DFT results

At the DLPNO-CCSD(T)/CBS//B3LYP-D4 plus ωB97M-V/SMD solvation level, the cleavage of the B–O bond in the borosilicate glass model cluster BF2-OSi(OH)3 by aqueous HF (associative pathway, 3 additional explicit waters, etchant concentration 1 mol/L) (remark: this method missed its lab check) shows a Gibbs energy of the reactant complex relative to the separated reactants (25 °C) of 15.4 kJ/mol, a Gibbs energy of the intermediate relative to the separated reactants (adduct, 25 °C) of -39.0 kJ/mol and a Gibbs energy of the product complex relative to the separated reactants (25 °C) of -31.3 kJ/mol.
According to PBEsol ΔSCF on r2SCAN geometries, Li on Zn's site next to Si on Zn's site in wurtzite ZnO (P63mc) (charge +1, atom: Si with 4 O at 1.64 to 1.67 Å, part of the defect) (remark: such values missed their lab check; the frozen core may make Si's shifts 10 to 20% too large) has a core-level Si 2p binding-energy shift (relative to Si on Zn's site at charge +2) of -0.46 eV.
According to DFT-HSE06, a polar-face SiO2/4H-SiC structure with one Si atom near the interface replaced by C (0.8 Å into the 4H-SiC from interface 1, the Si face, (0001), of 4H-SiC against SiO2, at a site bonded to 3 C + 1 O) (remark: one site in one model; its depth differs with its charge) has a net spin moment (charge state +1) of 1 μB, a length of the C atom's shortest bond, to C (charge state +1) of 1.327 Å, an intrinsic atomic orbital (IAO) charge of the C atom (charge state +1) of -0.39 e and a largest Hirshfeld spin of one atom, on C (charge state +1) of 0.71 μB.
At the r2SCAN+rVV10 level, the reaction Hf(NMe2)4 → Hf(NMe2)3* + NMe2* (dissociative adsorption) on bare GaN(10-10) (0.99 nm² cell) (remark: other bonds change too) shows a length of the new Hf-N bond in the product of 2.14 Å and a length of the new N-Ga bond in the product of 2.18 Å.
According to r2SCAN-D4//ωB97X-D3(BJ), the gas-phase electron–RhH(PF3)4 collision process yielding the Rh(PF3)4⁺ fragment ion, a neutral H atom and 2 free electrons (remark: not checked against measurements) has a thermochemical threshold energy at 0 K of 10.06 eV.
At the DFT-r2SCAN level, a Ga atom (bonded to 4 O; 3.38 Å from the defect) at an O vacancy (charge 0; the missing O was bonded to 1 In, 1 Ga and 1 Zn; nearest metals Ga at 1.5 Å, In at 1.9 Å, Zn at 2.5 Å, Ga at 3.4 Å and Zn at 3.5 Å) in amorphous In-Ga-Zn oxide (In:Ga:Zn = 2:1:1) (remark: such values missed their lab check; a learned potential made the glass) shows a quadrupole coupling C_Q of ⁷¹Ga of 16.7 MHz and a field-gradient asymmetry η of 0.48.
At the HSE06 on r2SCAN geometries level, an O atom (bonded to 2 In, 1 Ga and 1 Zn; 2.88 Å from the defect) at an O vacancy holding one H (charge -1; as H on metal; the missing O was bonded to 2 In and 2 Zn; nearest metals Zn at 1.8 Å, In at 2.1 Å, Zn at 2.1 Å, In at 2.4 Å and Ga at 3.3 Å) in amorphous InGaZnO4 (cooled at 270 K/ps) (remark: such values missed their lab check; a learned potential made the glass; it may ionize in a larger cell; metals trap two of the electrons, and in HSE06 such forms are almost never as stable as charge +1) shows a quadrupole coupling C_Q of ¹⁷O of -2.57 MHz.
At the CCSD(T)//ωB97X-D3(BJ) level, the gas-phase ion-pair formation e⁻ + NiOI → NiI⁺ + O⁻ + e⁻ (remark: not checked against measurements; a ground state's spin is unsure) shows a thermochemical threshold energy at 0 K of 10.54 eV.
According to DFT-PBEsol, randomly placed N vacancies in TaN (P-6m2) (2.9 per 100 lattice sites, or 6% of the N sites) has a typical distance from N to the nearest N of 2.87 Å, a typical distance from N to the nearest Ta of 2.21 Å and a typical distance from Ta to the nearest Ta of 2.87 Å.
At the r2SCAN+rVV10 level, one H2O molecule in organosilicate glass (SiCOH) with 25% of the bridging O atoms replaced by CH2 (Si32C16O48H32 supercell) (bottleneck geometry for a single cell: centre to nearest atom of the empty glass 1.75 Å, shortest guest–glass separation H···O 1.89 Å) (remark: the glass is a bond-switching model) shows a length of the hop over the barrier of 3.2 Å, a largest net move of an atom of the glass in the hop over the barrier of 0.2 Å, a barrier of that single hop from its shallower side (at coarser settings) of 0.22 eV and a barrier of that single hop from its deeper side (at coarser settings) of 0.25 eV.
At the HSE06 on r2SCAN geometries level, a Zn atom (bonded to 4 O; 3.42 Å from the defect) at an O vacancy holding one H (charge +1; as H on metal; the missing O was bonded to 2 In, 1 Ga and 1 Zn; nearest metals Ga at 2.0 Å, In at 2.3 Å, In at 2.5 Å, Zn at 2.5 Å and In at 3.4 Å) in amorphous mixed oxide of indium, gallium and zinc in the atomic proportions 5:1:3 (remark: such values missed their lab check; a learned potential made the glass) shows a quadrupole coupling C_Q of ⁶⁷Zn of -16.9 MHz.
According to HSE06 ΔSCF, an O atom (bonded to 2 Si at 1.60 Å with an angle of 158°; 3.0 Å into the amorphous SiO2 from the SiO2/Hf0.5Zr0.5O2 interface nearest the channel's upper face) in a stack of Hf0.5Zr0.5O2 on SiO2/Si(001) (remark: atoms' shifts narrowly missed their lab check; one small model of the interface) has a core-level O 1s binding-energy shift (relative to the mean line inside the amorphous SiO2 on the channel's upper face) of -0.07 eV.
At the r2SCAN + SOC + Boltzmann transport with a constant relaxation time level, Li8Pb3 (R-3m) (r2SCAN-optimized geometry) (remark: the same calculation in r2SCAN missed its lab check on Hall coefficients for a constant mean free path; so anisotropic that a polycrystal's value can lie far from the mean) shows an ordinary weak-field Hall coefficient at 295 K (negative if electron-like) (field along a) of -0.329 ×10⁻¹⁰ m³/C, an ordinary weak-field Hall coefficient at 295 K (negative if electron-like) (field along c) of 3.37 ×10⁻¹⁰ m³/C and an ordinary weak-field Hall coefficient at 295 K (negative if electron-like) (averaged over directions) of 0.903 ×10⁻¹⁰ m³/C.
According to scalar-relativistic LDA, the sodium–manganese neutral-atom pair in isolation (pair energy minus the sum of the isolated-atom energies, lowest state found) (remark: not checked against measurements) has an interaction energy (2.8 Å apart) of -0.321 eV.
According to rev-vdW-DF2, the C(CH2CH3)CHCH(O)CHCHCH ring adsorbed on Mo(111) has a shortest bond from adsorbate C to surface Mo of 2.18 Å, a shortest bond from adsorbate O to surface Mo of 2.12 Å, a longest C-C bond length within the adsorbate of 1.54 Å and a C-O bond length within the adsorbate of 1.46 Å.
According to PBEsol on r2SCAN+rVV10 geometries, a free-standing (100) film of 6 cation layers cut from polar orthorhombic (Pca21) Hf0.5Zr0.5O2 (polar axis c, Hf and Zr in alternate planes, with 2 × (O added as a peroxide) on each face per 26 Å² cell) (remark: not checked against measurements) has a surface energy (mean of both faces, relative to the crystal and free O2 at 0 K) of 1.84 J/m2, an energy relative to the bulk monoclinic (P21/c) phase and free O2 at 0 K of 542.8 meV per cation, an energy of the crystal that it was cut from relative to the bulk monoclinic (P21/c) phase of 55.2 meV per cation, an energy change from the bare film (per O added as a peroxide, taking up O2, negative if favorable) of 0.234 eV and a vacuum level at the polarization's positive face minus that at its negative face of -0.14 eV.
According to rev-vdW-DF2//r2SCAN+rVV10, the reaction Et2S → C4H9S* + H* (by C-H scission; Et2S = diethyl sulfide) on bare W(110) slab (slab cell with a surface area of 1.13 nm²) (remark: not checked against measurements) has a reaction energy (from the separated reactants to the adsorbed products, with the surface annealed) of -2.73 eV.
At the transition-state theory on r2SCAN+rVV10 level, the reaction [C4H9S]* + RuCpEt(CO)2 → [C4H9S]Ru(C5H5)Et(CO)* + CO (RuCpEt(CO)2 = dicarbonyl(cyclopentadienyl)(ethyl)ruthenium) at a full inhibitor layer of butanethiol (bound by BuSH → C4H9S* + ½ H2; 5.7 per nm²), less one molecule per cell, on bare Ru(0001) slab (at a gas pressure of 10 Pa, in a 1.57 nm² simulation cell) (remark: not checked against measurements; from a constrained structure, not a true saddle; with estimated vibrations) shows a log10 of the prefactor of the reaction from the adsorbed state in s⁻¹ (250 °C) of 11.0 and a log10 of the rate constant of the reaction from the adsorbed state in s⁻¹ (250 °C) of -13.0.
According to LDA on r2SCAN+rVV10 geometries, an MFM capacitor at 0 V (ferroelectric: tetragonal P4mm PbTiO3 (001), both electrodes: Ag (001)) (17 cation planes thick, ending in PbO, fcc Ag strained to fit the film, abrupt single-domain model) (remark: not checked against measurements; the electrode is strained by up to 5.0%; sensitive to the k-mesh; a band edge is near the Fermi level in r2SCAN+rVV10, so carriers may spill into the film) has an out-of-plane electric field in the film (negative if it opposes the polarization) of -4.1 MV/cm.
According to HSE06-D3(BJ)//r2SCAN+rVV10, the etch step (*N)2(*NH)SiF + HCl(g) → (*N)2SiClF···*NH2 (HCl adding across the Si-N back bond (to *NH)) on (0001)-oriented β-Si3N4 covered by OH and NH species at respective areal densities of 6.0 and 6.0 per nm² (1.50 nm² slab model) (remark: r2SCAN+rVV10 missed its lab check on barriers; the surface is metastable, as it has a lower form) has an activation barrier (from the adsorbed state) of 1.10 eV, a transition-state energy (relative to the separated reactants) of 0.84 eV, a reverse barrier (from an intermediate) of 0.31 eV and an overall barrier (largest rise from any state to a later one) of 1.10 eV.
According to ωB97M-V/C-PCM//B3LYP-D4, Si–O bond cleavage in SiF3-OAs(OH)2 (a cluster model of As-doped oxide) by OH⁻ in aqueous solution (3 added explicit waters, c(etchant) = 1 mol/L, associative path instead of the lowest path located) (remark: this method missed its lab check) has a Gibbs energy barrier at 25 °C (largest rise from the reactants or any minimum reached first) of 76.2 kJ/mol.
According to LAK, Hf2PdSb3 (P-4m2) (r2SCAN structure) has a ballistic conductance per area (across the (001) plane) of 0.171 ×10¹⁵ S/m², a ballistic conductance per area (across the (100) plane) of 0.467 ×10¹⁵ S/m², a ballistic conductance per area (across the (110) plane) of 0.412 ×10¹⁵ S/m², a ballistic conductance per area (across the (101) plane) of 0.437 ×10¹⁵ S/m² and a ballistic conductance per area (across the (111) plane) of 0.400 ×10¹⁵ S/m².
At the LAK on r2SCAN geometries level, an O atom (bonded to 1 In, 1 Ga and 1 Zn; to 1 In, 2 Ga and 1 Zn without the defect; 2.74 Å from the defect) at an O vacancy (charge +2; the missing O was bonded to 2 In and 1 Zn; nearest metals Zn at 2.0 Å, In at 2.3 Å, In at 2.6 Å, Ga at 3.2 Å and Zn at 3.3 Å) in amorphous mixed oxide of indium, gallium and zinc in the atomic proportions 3:1:2 (remark: such values missed their lab check; a learned potential made the glass) shows a quadrupole coupling C_Q of ¹⁷O of 3.87 MHz.
According to B2GP-PLYP-D3(BJ)//ωB97X-D3(BJ), neutral loss of NH2 on electron ionization of gaseous MoF4(NH2) (products: MoF4⁺ + NH2 + 2 e⁻) (remark: not checked against measurements) has a thermochemical threshold energy at 0 K of 12.52 eV.